At the r2SCAN level, B at the Σ11 (113) symmetric tilt grain boundary about [1-10] in bcc Mo (substitutional at the most compressed Mo site, one solute per 0.99 nm²) (remark: this method missed its lab check) shows a solute segregation energy, referenced to an interstitial site in bulk Mo (negative values favour segregation) of -2.40 eV.